Q: What does DFT (PBEsol) give for the cubic MgZrNi$_{2}$ (110) surface (space group Fm$\bar{3}$m) (4.4 Å film)?
A: The γ$_{surf}$ is 1.6 J m-2.

Q: What does r2SCAN meta-GGA give for the tetragonal BaScAs (101) surface (space group P4/nmm) (4.0 Å film)?
A: The γ$_{surf}$ is 0.7 J m-2.

Task: estimate the EAM (force field) result for the monoclinic Ni$_{8}$Cu$_{3}$ (100) surface (space group C2/m) (3.8 Å film).
Answer: γ$_{surf}$ 3.3 J m-2

Task: estimate the r2SCAN meta-GGA result for the (100) surface of CaMg5Ag2 (space group Immm) (9.0 Å film).
Answer: γ$_{surf}$ 0.8 J m-2

Q: What does optB88-vdW give for the rhombohedral W$_{6}$Ag (10$\bar{1}$0) surface (space group R$\bar{3}$) (10.3 Å film) (remark: doubtful: it includes the strain energy of another functional's geometry)?
A: The γ$_{surf}$ is 2.7 J m-2.

Task: estimate the PET-OMAD-S (machine-learned potential) result for the (10-10) surface of BaAu5 (space group P6/mmm) (16.0 Å film).
Answer: γ$_{surf}$ 1.1 J m-2

Task: estimate the PET-OMAD-S (machine-learned potential) result for the tetragonal KCaAs (100) surface (space group P4/nmm) (7.6 Å film).
Answer: γ$_{surf}$ 0.5 J m-2

Q: What does MACE-MPA-0 (machine-learned potential) give for the tetragonal Ta$_{5}$Mo$_{4}$Ni (110) surface (space group P4/mmm) (9.0 Å film)?
A: The γ$_{surf}$ is 2.6 J m-2.